[r²SCAN+rVV10] SiO₂/Si(001) interface (model 3), Si dangling bond (backed by three Si, a centre of the Pb family) near the interface, 0.9 Å into the Si from interface 1, total charge 0, reaction: Si-H + HF → Si-F + H2 (remark: one path at one site in one model; not checked against measurements): energy of the initial state relative to the neutral passivated site alone and HF in the gas = -0.48 eV, energy of the transition state relative to the neutral passivated site alone and HF in the gas = 1.05 eV, reaction energy from separated reactants to separated products = -1.01 eV
[hybrid DFT (HSE06)] free-standing 1T-PtS₂ monolayer with Fe at the Pt site (remark: a hybrid suits the metal reservoir poorly; a lower bound, as the guest's own compounds aren't counted; not checked against measurements): formation energy when neutral (Pt-rich, with Fe from bcc Fe) = 0.81 eV, formation energy when neutral (S-rich, with Fe from bcc Fe) = -0.63 eV
[G0W0@ωB97X-D3(BJ)//ωB97X-D3(BJ)] gaseous CoI(CO), name: carbonyliodocobalt (remark: not checked against measurements): binding energy of occupied level 7 (counted from the highest, with levels of like energy grouped) = 10.9 eV, binding energy of occupied level 8 (counted from the highest, with levels of like energy grouped) = 11.2 eV, binding energy of occupied level 9 (counted from the highest, with levels of like energy grouped) = 11.3 eV, binding energy of occupied level 10 (counted from the highest, with levels of like energy grouped) = 11.9 eV, binding energy of occupied level 11 (counted from the highest, with levels of like energy grouped) = 16.9 eV, binding energy of occupied level 12 (counted from the highest, with levels of like energy grouped) = 16.9 eV
[DFT (PBEsol)] rocksalt Al₀.₇₅Sc₀.₂₅N with compensating vacancies on 2.08% of the cation sites and on 2.08% of the N sites, zero pressure, one Al₃₅Sc₁₂N₄₇ SQS: lattice constant a = 4.178 Å
[DFT-LDA] 5-layer stack of H-MoTe2 in AbA BcB CaC BcB CaC stacking, stacking written from the bottom layer up, anion sites capitalized (remark: not checked against measurements): valence band maximum relative to the vacuum above = -5.036 eV, conduction band minimum relative to the vacuum above = -4.271 eV
[r²SCAN+rVV10] GeO₂ with an amorphous structure, one H2O molecule, at the minimum-energy site of one simulation cell, centre 2.35 Å from the closest atom of the guest-free glass, closest contact H···O = 1.74 Å (remark: not checked against measurements; a learned potential made the glass): solution energy (from the free gas, negative if bound) = -0.93 eV, zero-point correction to the solution energy = 0.14 eV
[HSE06 ΔSCF on r²SCAN geometries] indium gallium oxide (amorphous, 1 In per 5 Ga), In atom (neighbours O at 2.07, 2.10, 2.12, 2.20, 2.39 and 2.44 Å; nearest metal Ga at 2.98 Å), defect-free, melt-quenched sample 5 (remark: not checked against measurements; a learned potential made the glass): core-level In 3d binding-energy shift (relative to its element's mean in the defect-free film) = 0.06 eV
[r²SCAN on HSE06 geometries] rutile stannic oxide in P4₂/mnm, substitutional rhodium on the tin site (RhSn), charge 0, spin 1/2, about D2h symmetry, nucleus: Sn with 6 O at 2.05 to 2.10 Å, 3.7 Å from the atom with the most spin, mean of 4 alike (remark: the isotropic part lacks core polarization): isotropic ¹¹⁹Sn hyperfine coupling a = 47.9 MHz, axial ¹¹⁹Sn hyperfine coupling b (A∥ = a + 2b) = 1.12 MHz
[HSE06 on r²SCAN geometries] glassy Ga₂O₃, O atom (bonded to 3 Ga at 1.85 to 1.92 Å), defect-free, melt-quenched sample 8 (remark: such values missed their lab check; a learned potential made the glass): quadrupole coupling C_Q of ¹⁷O = 4.78 MHz
[r²SCAN+rVV10] bilayer of MoSiGeN4 (N-Si-N-Mo-N-Ge-N from the bottom) on MoSi2N4 in AbBcBbA AcCbCcA stacking, stacking order: bottom → top, anions: uppercase, in-plane lattices: strained to match (remark: not checked against measurements): energy relative to AbBcBbA BaAcAaB stacking = 85.65 meV per unit cell, interlayer spacing between the facing atomic planes = 3.483 Å, electrostatic potential step (vacuum above minus below) = -580.6 mV
[DD-r²SCAN] sapphire (aluminium oxide), substitutional tellurium on the oxygen site (TeO), spin state with total moment 0 μB for defect charge 0 and 1 μB for defect charge -1 (remark: one charge is never the lowest (negative U); from an extrapolated curve; such values missed their lab check): relaxation energy (charge -1, from the geometry of charge 0) = 3.49 eV
[DFT (r2SCAN)] aluminium nitride (AlN) in P6₃mc, ordered alloy formed by replacing 1 out of every 8 N atoms with Sb, wurtzite phase, neutral Al₈N₇Sb cell with P3m1 symmetry, sheared on the (101̄0) plane in the [1̄21̄0] direction, all other stresses relaxed to zero: strain energy (at 1.4% shear strain) = 0.7 meV/atom, strain energy (at 3.5% shear strain) = 4.2 meV/atom, strain energy (at 7% shear strain) = 16.5 meV/atom, strain energy (at 10.5% shear strain) = 35.9 meV/atom, strain energy (at 14% shear strain) = 60.4 meV/atom, strain energy (at 17.5% shear strain) = 86.3 meV/atom
[DFT (r2SCAN)] indium zinc oxide (amorphous, 1 In per 5 Zn), Zn atom (bonded to 3 O; 3.72 Å from the defect) at an O vacancy (charge 0; the missing O was bonded to 4 Zn; nearest metals Zn at 1.6 Å, Zn at 1.7 Å, Zn at 1.8 Å, Zn at 2.0 Å and Zn at 3.4 Å) (remark: not checked against measurements; a learned potential made the glass; with the core hole its sign may differ): initial-state Zn 1s binding-energy shift (relative to its element's mean in the defect-free film) = 1.08 eV, initial-state Zn 1s binding-energy shift (relative to the same atom without the defect) = 0.01 eV
[rev-vdW-DF2//r²SCAN+rVV10] H-covered Au(100) at a coverage of 23.8 H atoms/nm², starting from the clean surface, removal of one surface atom as AuH(g), 1.34 nm^2 surface supercell (remark: not checked against measurements; a rebuilt layer, which a real surface needn't reach; an upper bound): removal energy (at the easiest site found, with any ligands taken from the surface) = 2.11 eV
[DFT (PBEsol)] HfSiO4 in I41/amd, Ge migration by the interstitial mechanism, path: the lowest for long-range travel along one line, charge +4 (remark: depends on the cell's size; a rival form or path lies close; not checked against measurements): migration volume (positive if pressure raises the barrier) = -0.6 Å³, slope of the migration barrier with tensile biaxial strain in the (001) plane = 3 meV/%, slope of the migration barrier with tensile strain under uniaxial stress along [100] (minimum over orientations) = -27 meV/%, slope of the migration barrier with tensile strain under uniaxial stress along [100] (maximum over orientations) = 30 meV/%
[ωB97M-V//r²SCAN+rVV10] LaF₃(0001), reaction La(dmae)2* + F* + Hdmae(g) → La(dmae)3* + HF(g) (dmae = 2-dimethylaminoethoxide) at a top La atom (originally bonded to 9 F), 1.33 nm^2 surface supercell (remark: not checked against measurements; a state may be metastable; crowded by its periodic images): reaction energy of the ligand's uptake = 0.21 eV
[TASK on r²SCAN+rVV10 geometries] wurtzite-structured Al₀.₈₆B₀.₁₄N(0001) thin film with nitrogen-terminated MoN(0001) top and bottom electrodes shorted together, t = 8 cation layers, ordered zigzag chains of minority cations, MoN (NiAs type) strained to film, monodomain, abrupt interfaces (remark: the same calculation in r2SCAN+rVV10 missed its lab check; the electrode is strained by up to 6.4%; an electrode reconstructed; sensitive to spin; includes any change in the interface's bonding): change in the electron barrier on polarization switching (pointing away from the electrode minus toward it) = 1.58 eV
[PBEsol on HSE06 geometries] baddeleyite (zirconium oxide), lanthanum–niobium complex (LaZr–NbZr), charge +1, spin 1/2, about C1 symmetry, nucleus: Zr with 7 O at 2.03 to 2.26 Å, 2.26 Å from the atom with the most spin (remark: a lower, rearranged state exists; the isotropic part lacks core polarization): axial ⁹¹Zr hyperfine coupling b (A∥ = a + 2b) = 0.15 MHz
[rev-vdW-DF2] clean Al(111) surface, band of the C-C stretch of CH3 bonded to C (mixed with the C-C stretch of C bonded to three C and Ru; the lower in wavenumber of 2 such; one mode per cell) at the reacting site after the step Ru(dmbd)(CO)3 → Ru(dmbd)(CO)2* + CO* (dmbd = 2,3-dimethylbutadiene), supercell cross-section 1.1 nm² (remark: not checked against measurements; the product may have lower forms): infrared intensity (per cell, field normal to the surface) = 0.6 km/mol
[DD-RSH-CAM] diamond-cubic germanium, substitutional tantalum impurity (TaGe) (remark: an unsure finite-size correction; unreliable, as a larger cell changes the relaxation energy greatly; this method missed its lab check on levels): relaxation energy (electron capture at charge 0) = 0.09 eV, mean phonon energy (electron capture at charge 0) = 22 meV
[DFT (PBEsol)] adsorbed palladium cluster of 5 atoms on clean GaAs(110), most stable cluster geometry obtained, surface reaction not included (remark: the same calculation in r2SCAN+rVV10 missed its lab check; an atom lies within the surface; a larger cell may hold a lower, longer shape; rests on an intact structure that is metastable against reacting with the surface): binding energy per atom against isolated adatoms (positive if bound) = -0.10 eV, energy per atom relative to the bulk metal = 0.39 eV, binding energy per atom against free atoms (positive if bound) = 4.06 eV, energy to split into adsorbed clusters of 3 and 2 atoms = -0.15 eV
[rev-vdW-DF2] reaction Ti(N(CH3)2)2Cl2* → Ti(N(CH3)2)2Cl* + Cl* on Al-terminated γ-TiAl(110) precovered with 7.3 CH3 per nm², cell cross-section 1.37 nm^2 (remark: this method missed its lab check on clean surfaces' barriers; the surface itself rearranges; the layer rearranges into a lower form than its reference; an adsorbed state may be short-lived; the barrier may be far too high, as the path may not begin at the reactant's lowest pose; counts from the reactant's rearranged layer): activation barrier from the adsorbed reactant = 0.68 eV
[r²SCAN+rVV10] β-Si₃N₄(101̄0) bearing 4.5 NH₂ and 4.5 NH per nm², following the adsorption of 4.5 HF per nm², 1.32 nm^2 surface supercell (remark: from a provisional projection): mean H-N ICOHP (added H bonded to 1 N) = -9.20 eV, mean H-N bond order ICOBI (added H bonded to 1 N) = 0.86
[r²SCAN+rVV10] freestanding ZnO thin film with (0001) orientation and 6 cation layers derived from the wurtzite structure (P63mc), adsorption of NH₂⁻ at the positive polar face and H⁺ at the opposite face, each at an areal density of 1 per 36 Å², 2×2 cell (remark: not checked against measurements): change from the bulk in the spacing between cation layers 1 and 2 (counted from the polarization's positive face) = -4.2 %, change from the bulk in the spacing between cation layers 2 and 3 (counted from the polarization's positive face) = -2.0 %, change from the bulk in the spacing between cation layers 3 and 4 (counted from the polarization's positive face) = -2.2 %, change from the bulk in the spacing between cation layers 4 and 5 (counted from the polarization's positive face) = -2.1 %, change from the bulk in the spacing between cation layers 5 and 6 (counted from the polarization's positive face) = -1.8 %